formula  space group  system  functional  remark  result
CH₃C(CH₂)C(C)CH₂* + O* → CH₂C(C)C(CH₂)CH₂* + OH* on Ru(10-15)  -  -  rev-vdW-DF2  the barrier may be too low, as DFT didn't follow the whole path  C-H separation at the saddle point for the dissociating bond 1.45 angstrom; H-O bond length in the transition state (forming bond) 1.15 angstrom; abs(ν_imag) at the TS, rigid slab 1100 cm⁻¹; net adsorbate charge at the transition state from Bader analysis -1.43 e; ZPE(TS) − ZPE(reactant state) -0.15 eV
AlMe2(OiPr) adsorbed on bare rutile SnO2(110)  -  coverage 0.78 per nm², intact  r²SCAN+rVV10  the gap nearly closes, so it's sensitive to the cell and method; at best metastable, as a reacted form is lower in r2SCAN+rVV10  Q_Bader(adsorbate), net 0.20 e; adsorption-induced change in vacuum level, ΔE_vac -0.38 eV
substitutional Hf on the Mo site next to S vacancy in freestanding 2H-MoS₂ monolayer  -  -  r²SCAN+rVV10  not checked against measurements  formation energy when neutral (from hcp Hf, bcc Mo and α-S) 2.33 eV
amorphous In-Ga-Zn oxide (In:Ga:Zn = 10:1:1)  -  Zn atom (bonded to 4 O; 3.35 Å from the defect) at an O vacancy (charge 0; the missing O was bonded to 3 In; nearest metals In at 2.0 Å, In at 2.1 Å, In at 2.3 Å, In at 2.9 Å and Zn at 3.2 Å)  LAK on r²SCAN geometries  such values missed their lab check; a learned potential made the glass; it may ionize in a larger cell  electric quadrupole interaction constant C_Q(⁶⁷Zn) 27.4 MHz
baddeleyite-type HfO₂  -  substitutional Rh impurity at the Hf site (Rh_Hf), charge -3  r2SCAN  such values missed their lab check, which had only other elements; the frozen core may make Hf's shifts 10 to 20% too large  initial-state Hf 4f core-level binding energy shift relative to the pristine crystal for an atom 2.7 Å from the defect center -0.75 eV; initial-state Hf 4f core-level binding energy shift relative to the pristine crystal for an atom 3.0 Å from the defect center -0.64 eV; initial-state Hf 4f ΔBE referenced to the defect-free host (1 atom, distance to defect center 3.5 Å, algebraic minimum over 2 nonequivalent sites at that distance) -0.74 eV; Hf 4f BE(defective) − BE(pristine), initial state only, single atom, higher-valued of 2 kinds of site at 3.5 Å from the defect centre -0.56 eV; Hf 4f binding-energy shift from the defect-free crystal in the initial-state approximation (average of 2 atoms 3.6 Å from the defect center) -0.73 eV; initial-state Hf 4f core-level binding energy shift relative to the pristine crystal for an atom 4.1 Å from the defect center -0.86 eV
amorphous SiO2 with 4.1 OH per nm²  -  O atom (in a molecule with no bond to the surface; bonded to H and C; accepting an H bond from O, donating an H bond to O) of intact adsorbed iPrOH, coverage 0.69 per nm²  HSE06 ΔSCF on r²SCAN+rVV10 geometries  its lab check passed, but had no case like this; one small patch, and a learned potential made the glass; the surface is metastable, as it has a lower form  O 1s core-electron binding energy (CEBE) from the adsorbate-free substrate's vacuum level on a scale anchored to one measured line 538.29 eV; O 1s chemical shift referenced to the substrate's own O 1s line 0.12 eV
w-AlN  -  substitutional Hf impurity at the Al site (Hf_Al)  DD-RSH-CAM  spin-orbit coupling matters here, and is left out; less sure for a partly filled d or f shell; a lower state may be missing; a charge may not be stable; this method missed its lab check  (−1/0) defect level above the top of the valence band 6.21 eV; (−1/0) defect level below the bottom of the conduction band 0.18 eV
α-Al₂O₃ (0001) (hydroxylated, bridging OH: 15.3 nm⁻²)  -  C atom (in C12H30HfN3; bonded to 2 H, N and C; one of 6 alike) of the adsorbed product of the step O-H* + Hf(NEt2)4 → O-Hf(NEt2)3* + HNEt2, coverage 0.73 per nm²  PBEsol ΔSCF on r²SCAN+rVV10 geometries  its lab check passed, but had no case like this; the product may have lower forms  C 1s core-electron binding energy (CEBE) from the adsorbate-free substrate's vacuum level on a scale anchored to one measured line 289.20 eV
gas-phase dissociation SiH3(iPr-amd) → SiH3 + iPr-amd  -  iPr-amd: N,N'-diisopropylacetamidinato  PBE0-D3(BJ)//ωB97X-D3(BJ)  not checked against measurements  0 K bond dissociation energy 3.72 eV
Cl occupying the oxygen site in amorphous 2:2:1 In-Ga-Zn oxide  -  at an O site originally bonded to In at 2.21 Å, In at 2.23 Å, In at 2.29 Å, In at 2.44 Å, Fermi level at the conduction band minimum, against ½Cl2 and ½O2  HSE06 (relaxed in HSE06)  a learned potential made the glass; not checked against measurements; one site in one model  E_f (q = +1) 1.21 eV; E_f (q = -1) 2.38 eV
the coincidence interface of Al(111) with Al-terminated α-Al2O3(0001)  -  matched at 3:1 surface cells, rotated by 30°, Al2O3 strained by 2.8% and 2.8%  PBEsol  the same calculation in r2SCAN missed its lab check; an idealized interface  Wad 0.96 J/m2; separation energy of the interface, with interfacial atoms staying on their original sides 1.56 J/m2
Gd-doped zinc-blende Al₀.₈₃Sc₀.₁₇N (12.5% of cations replaced)  -  stress-free, one quasi-random Al34Sc8Gd6N48 cell  r2SCAN  not checked against measurements  energy relative to the wurtzite-type (B4) structure 93.2 meV per formula unit
reaction RhF6(g) + Al(CH3)3(g) + 3 H2(g) → RhAl(s) + 3 CH3(g) + 6 HF(g)  -  -  ωB97M-V with measured sublimation enthalpies and rev-vdW-DF2's formation energy of the solid  this method missed its lab check  ΔH_298K for the reaction -7.36 eV
Lu2Ni2Al  Immm  r2SCAN structure, axes a < b < c  r²SCAN + SOC  -  Sharvin conductance per unit area through the (111) plane 0.589 ×10¹⁵ S/m²
amorphous Si2N2O with 1.7 NH2, 3.4 OH and 3.4 NH per nm²  -  reaction N-H* + SiMe3(NMe2) → N-SiMe3* + HNMe2 (SiMe3(NMe2) = (dimethylamino)trimethylsilane), 1.18 nm² cell, gas at 10 Pa  transition-state theory on HSE06-D3(BJ)//r²SCAN+rVV10  r2SCAN+rVV10 missed its lab check on sticking probabilities; its edge-sharing tetrahedra may be unusually reactive; one patch of a glass that a learned potential made; the slab has a lower form; with estimated vibrations  decadic logarithm of the rate coefficient in s⁻¹ for reaction out of the adsorbed state at 250 °C -0.7
gas-phase ion-pair formation e⁻ + SiF(NHMe) → Si(NHMe)⁺ + F⁻ + e⁻  -  -  B2GP-PLYP-D3(BJ)//ωB97X-D3(BJ)  not checked against measurements  minimum energy thermochemically required for the reaction at 0 K 9.49 eV